First-principles data

Formula & Symmetry & Functional & Remark & Energy of formation [eV per atom] \\
\hline
WCoPt & No. 44 & RPA@r²SCAN & - & -0.11 \\
Pt$_{3}$Hg$_{2}$ & No. 164 & HSE06 & - & 0.02 \\
MgBi2HfO6 & R3 & MS0 & - & -2.28 \\
HgZnSeTe & No. 160 & PBEsol+D3(BJ) & - & -0.15 \\
La$_{2}$Pd$_{2}$SnAs & No. 187 & LAK & doubtful: it includes the strain energy of another functional's geometry & -1.05 \\
Cs4Mg2SnSi & Amm2 & HSE06 & - & -0.05 \\
ZnInAlSe$_{2}$S$_{2}$ & No. 5 & LDA & doubtful: it includes the strain energy of another functional's geometry & -0.78 \\
In4AsSb3 & Pmm2 & r2SCAN & - & -0.27 \\
RbGaBr$_{3}$ & No. 12 & PET-OMat-S (machine-learned potential) & - & -1.38 \\
PtNi$_{3}$Al$_{4}$ & No. 65 & SevenNet-l3i5 (machine-learned potential) & doubtful: it relaxed to a cell whose proportions differ from the given one's by over 8% & -0.73 \\
TaNb$_{2}$Si$_{2}$ & No. 127 & PET-OMat-S (machine-learned potential) & - & -0.65 \\
Pb$_{3}$S$_{2}$Se & No. 63 & optB88-vdW & doubtful: it includes the strain energy of another functional's geometry & -0.69 \\
CaAg$_{3}$Ga$_{2}$ & No. 65 & vdW-DF2 & - & -0.19 \\
Mg$_{2}$B & No. 164 & HSE06 & - & -0.05 \\
BeCd2O3 & Imm2 & LDA & doubtful: it includes the strain energy of another functional's geometry & -1.73 \\
Ag$_{3}$TaS$_{3}$Se & No. 160 & PBEsol & - & -0.47 \\